Relaxed structures from a DFT study of these cases:
- bulk polar (Pca21) HfO2; stress-free
- bulk rock-salt HfN; stress-free
- a shorted capacitor of polar (Pca21) HfO2 (001) between N-ended HfN(111) electrodes; 8 cation planes thick, rock-salt HfN strained to fit the film, abrupt single-domain model

They can include metastable forms, forms that only their symmetry keeps from distorting, and reference structures, such as a clean host or a free molecule. Many lattices were held, and may come from another functional. Learned potentials proposed many of the starting structures, and made any amorphous part.

A periodic stack of film and electrode (98 Hf, 60 N and 96 O atoms), relaxed in r2SCAN+rVV10 with its third lattice vector free:
254
Lattice="5.2214 0 0 0 15.0354 0 0.0498 1.0126 37.3094" pbc="T T T"
Hf 2.341 2.847 0.044
Hf 4.937 0.143 0.136
O 0.79 6.533 0.318
Hf 2.44 12.562 0.349
O 3.192 1.02 0.626
O 0.621 1.779 0.622
O 3.399 10.929 0.694
O 0.692 11.66 0.727
O 4.027 8.627 0.776
O 3.521 6.229 1.097
O 1.29 14.135 1.141
O 3.948 3.728 1.15
O 1.357 8.923 1.217
O 3.959 13.647 1.181
O 1.414 4.053 1.364
Hf 5.195 7.363 2.103
Hf 2.765 9.903 2.432
Hf 0.115 2.786 2.482
Hf 0.105 12.658 2.541
Hf 2.701 15.1 2.513
Hf 2.756 4.997 2.604
O 4.503 0.953 3.049
O 1.971 11.779 2.975
O 1.756 6.703 3.11
O 1.833 1.705 3.177
O 4.5 10.969 3.176
O 4.517 5.898 3.317
O 3.891 8.519 3.512
O 3.789 13.67 3.695
O 1.182 14.048 3.698
O 3.8 3.55 3.759
O 1.183 4.027 3.835
O 1.348 9.178 3.769
Hf 2.362 7.658 4.908
Hf 5.041 9.923 4.928
Hf 2.371 2.66 5.049
Hf 2.425 12.645 4.958
Hf 5.009 15.017 4.973
Hf 4.998 4.975 5.096
O 3.228 0.898 5.599
O 3.265 10.944 5.626
O 0.655 11.679 5.57
O 0.617 1.672 5.675
O 3.201 5.916 5.653
O 0.662 6.683 5.69
O 3.936 8.58 6.159
O 1.327 9.003 6.246
O 3.958 13.611 6.204
O 1.345 14.016 6.204
O 3.915 3.565 6.288
O 1.314 4 6.316
Hf 2.728 4.974 7.541
Hf 0.139 7.655 7.494
Hf 2.752 9.963 7.46
Hf 0.138 12.642 7.456
Hf 2.738 14.976 7.482
Hf 0.121 2.633 7.551
O 4.507 0.878 8.121
O 1.912 1.672 8.132
O 4.526 5.903 8.12
O 4.516 10.925 8.126
O 1.9 11.687 8.116
O 1.89 6.7 8.17
O 3.805 8.593 8.731
O 3.81 13.586 8.731
O 1.189 14.02 8.73
O 3.806 3.579 8.784
O 1.198 4.008 8.793
O 1.207 9.038 8.758
Hf 2.391 2.612 10.02
Hf 5.002 4.982 10.019
Hf 2.374 7.663 10.017
Hf 4.994 9.962 9.992
Hf 2.383 12.658 9.982
Hf 4.987 14.963 9.999
O 0.562 1.714 10.545
O 3.198 0.84 10.584
O 3.178 5.874 10.555
O 0.585 6.749 10.6
O 3.223 10.925 10.631
O 0.614 11.699 10.628
O 3.908 3.564 11.278
O 1.297 4.025 11.281
O 3.925 8.592 11.276
O 1.298 9.056 11.289
O 3.912 13.57 11.271
O 1.315 14.033 11.267
Hf 0.126 2.592 12.448
Hf 2.737 4.999 12.45
Hf 0.159 7.693 12.53
Hf 2.752 10.01 12.504
Hf 0.141 12.617 12.497
Hf 2.77 14.932 12.517
O 2.006 1.769 12.838
O 4.616 5.819 12.846
O 4.619 0.772 12.938
O 2.01 6.82 12.943
O 4.551 10.867 13.105
O 1.938 11.761 13.104
O 3.909 3.564 13.808
O 1.298 4.024 13.81
O 3.818 8.601 13.818
O 1.238 9.15 13.828
O 3.847 13.478 13.817
O 1.207 14.027 13.81
Hf 2.459 2.459 14.751
Hf 5.069 5.129 14.755
O 3.066 0.633 15.022
O 0.455 6.955 15.022
Hf 2.317 7.767 14.976
Hf 4.927 14.858 14.969
Hf 4.926 9.973 15.062
Hf 2.315 12.655 15.056
O 0.526 1.747 15.181
O 3.136 5.842 15.185
O 3.082 10.831 15.433
O 0.473 11.796 15.434
O 3.842 13.524 16.446
O 1.083 14.109 16.448
O 3.385 3.31 16.54
O 0.774 4.279 16.542
O 3.693 8.517 16.454
O 1.231 9.101 16.452
Hf 0.086 2.317 17.08
Hf 2.695 5.271 17.082
Hf 2.68 10.223 17.488
O 4.679 10.501 17.497
O 2.068 12.126 17.5
Hf 0.07 12.405 17.486
O 4.095 0.855 17.57
O 1.484 6.734 17.571
O 1.684 1.348 17.724
O 4.293 6.242 17.726
Hf 5.188 8.078 17.76
Hf 2.579 14.547 17.754
Hf 2.981 2.563 18.782
Hf 0.369 5.027 18.785
N 5.016 3.071 19.054
N 2.404 4.518 19.055
N 2.319 10.391 19.629
N 4.933 12.223 19.627
N 4.916 8.747 19.741
N 2.314 13.872 19.735
N 2.265 7.145 20.162
N 4.886 15.477 20.156
N 2.274 2.004 20.478
N 4.879 5.58 20.48
Hf 0.513 10.505 20.744
Hf 3.127 12.119 20.748
Hf 0.339 2.202 20.948
Hf 3.112 8.819 20.884
Hf 0.509 13.803 20.877
Hf 2.943 5.387 20.952
Hf 0.5 7.282 21.159
Hf 3.119 15.34 21.153
N 1.395 12.07 22.143
N 4.005 10.547 22.152
N 1.374 9.037 22.29
N 3.991 13.578 22.279
N 3.985 7.535 22.512
N 1.388 15.077 22.504
N 4.015 1.547 22.656
N 1.265 3.054 22.746
N 1.389 6.036 22.662
N 3.873 4.537 22.75
Hf 2.282 10.581 23.649
Hf 4.902 12.036 23.645
Hf 4.881 9.129 23.719
Hf 2.281 13.49 23.711
Hf 2.25 7.611 23.837
Hf 4.869 15.007 23.817
Hf 2.188 1.519 23.851
Hf 4.756 3.045 23.882
Hf 2.146 4.539 23.879
Hf 4.8 6.064 23.853
N 0.465 7.604 25.14
N 3.126 9.103 25.119
N 0.537 10.565 25.089
N 3.157 12.034 25.082
N 0.532 13.513 25.115
N 3.108 15.03 25.142
N 0.473 1.518 25.209
N 3.075 6.082 25.208
N 3.058 3.03 25.256
N 0.45 4.557 25.256
Hf 3.966 7.602 26.542
Hf 1.365 9.077 26.528
Hf 3.986 10.561 26.482
Hf 1.385 12.03 26.462
Hf 3.983 13.518 26.469
Hf 1.382 15.018 26.504
Hf 3.99 1.502 26.557
Hf 1.352 3.032 26.603
Hf 3.936 4.579 26.587
Hf 1.337 6.108 26.561
N 2.226 1.538 27.902
N 4.815 3.031 27.921
N 2.221 4.544 27.935
N 4.819 6.057 27.917
N 2.225 7.585 27.943
N 4.832 9.085 27.935
N 2.254 10.557 27.909
N 4.868 12.037 27.885
N 2.27 13.535 27.871
N 4.879 15.066 27.866
Hf 0.504 13.568 29.196
Hf 3.164 15.082 29.238
Hf 0.531 4.54 29.347
Hf 3.086 6.073 29.309
Hf 0.453 7.558 29.284
Hf 0.536 10.544 29.287
Hf 3.104 12.041 29.261
Hf 3.076 9.087 29.361
Hf 0.526 1.533 29.487
Hf 3.124 3.037 29.505
N 3.978 1.483 30.411
N 1.353 3.067 30.43
N 4.006 4.606 30.438
N 1.448 14.989 30.375
N 1.335 6.076 30.461
N 1.304 9.002 30.506
N 1.369 12.152 30.516
N 3.986 13.525 30.47
N 3.902 7.568 30.568
N 4.054 10.594 30.565
Hf 4.953 12.055 31.945
Hf 2.324 13.89 31.97
Hf 2.129 7.261 32.206
Hf 4.784 8.933 32.207
Hf 4.676 5.329 32.324
N 2.81 5.541 33.031
N 0.283 7.159 32.962
N 2.978 8.963 33.118
N 0.466 10.568 33.082
N 3.255 12.376 33.188
N 3.219 15.285 33.194
N 0.682 13.891 33.266
N 5.255 3.727 33.432
Hf 4.161 2.008 33.903
Hf 2.237 10.592 33.948
Hf 1.817 4.367 34.364
Hf 4.27 13.654 34.492
Hf 1.666 15.447 34.545
N 2.424 2.401 34.804
N 5 15.802 35.415
O 4.733 12.099 35.618
O 2.555 14.149 35.78
O 3.425 4.747 35.91
O 3.659 7.557 35.885
O 1.698 10.156 35.923
O 0.937 4.966 36.073
Hf 4.649 6.108 36.855
Hf 2.522 8.563 37.112
Hf 0.079 11.015 37.17
